HSE06 with spin-orbit coupling gives BiScSe (space group #129) a calculated electronic band gap of 0.00 eV.

r2SCAN predicts that Ta₁₂Al₈ON₃ (space group #155) (no spin) has a calculated electronic band gap of 0.00 eV.

r²SCAN+rVV10 gives a (101)-oriented ordered CuGaTe₁.₅Se₀.₅ surface (space group #5) a surface energy γ of 0.53 J m-2.

DD-r²SCANH with spin-orbit coupling predicts that AgHg₂GaS₄ (space group #82) has a calculated electronic band gap of 1.14 eV.

HSE06 predicts that YCu₄Rh₃(SO₄)₈ (space group #12) has a calculated band gap including spin-orbit coupling of 1.80 eV, a crystallographic density Dx of 3.52 g cm⁻³ and an energy above the convex hull of competing phases of 54 meV per atom.

r²SCAN+rVV10 gives HgBiSb (space group C2/m) a cell volume per atom of 30.3 Å3/atom.

r2SCAN predicts that CaRh₆SiAs₃ (space group #187) has a magnetization M of 0.00 μ_B/atom.

r2SCAN gives BaGe2 (space group Pnma) a crystallographic density Dx of 5.11 g cm⁻³, an energy above the convex hull of competing phases of -60 meV per atom and a cohesion energy of 3.90 eV/atom. Experiment gives it a density of 5.14 g/cm³ (orthorhombic BaSi2 type).

r²SCAN+rVV10 gives a (010)-oriented AgGaTeSe surface (space group #9) an ionisation energy of 5.61 eV.

r2SCAN predicts that Hᵢ in Ni₂₁Sn₂P₆ (space group #225) has an interstitial hydrogen binding energy of -0.28 eV, a relaxation volume of one H interstitial of 2.6 Å3 and a change in total magnetic moment of the cell on adding one H atom of 0.00 μB.

r²SCAN+rVV10 gives SrAg₂GeSe₄ (space group #23) a crystallographic density Dx of 5.72 g cm⁻³, an energy above the convex hull of competing phases of -7 meV per atom and a cohesion energy of 3.68 eV/atom.

r2SCAN predicts that PbTi₃O₇ (space group #11) has a formation energy per atom of -2.98 eV/atom.

r2SCAN gives Pt₂Cu₅Ge (space group #55) a cell volume per atom of 12.9 Å3/atom.

r2SCAN gives a (001)-oriented Fe₂CoPt₄Cu surface (space group #99) a surface energy γ of 1.82 J m-2.

r²SCAN+U+rVV10 predicts that the (010) surface of KCo(C2H8N2)(CO3)2·H2O (space group P2/c) (no spin) has an ionisation energy of 5.82 eV.

r2SCAN gives HfMn₆Ge₆ (space group #191) a rigidity modulus of 103 GPa and an E-modulus of 251 GPa.